| Crystal | Space group | Case | Functional | Result |
|---|---|---|---|---|
| cubic BaF2 | Fm-3m | -1% biaxial strain in the (110) plane | MACE-MPA-0 (machine-learned potential) | total energy per atom referenced to zero strain 1.158 meV atom⁻¹; half-trace of the in-plane stress tensor (compression negative) -0.893 GPa |
| monoclinic Cd4CaSrP4 | C2/m | - | PBEsol | transverse acoustic velocity vT in polycrystalline form 2.678 km s⁻¹; elastic Debye temperature θD 313.9 K |
| triclinic TiHfBr5Cl3 | P1 | (001) in-plane biaxial strain of +3% | PBE+D3(BJ) | mean atomic volume 30.3 Å3/atom |
| orthorhombic WHfO5 | Pmn2_1 | (010) in-plane biaxial strain of +0.5% | PBEsol | longest Hf bond length in the first coordination shell 2.134 Å; strain component in the direction normal to (010) -0.253 % |